- AlKSiO4 (No. 82), -0.5% biaxial strain in the (001) plane: PBEsol electron effective mass 0.50 m_0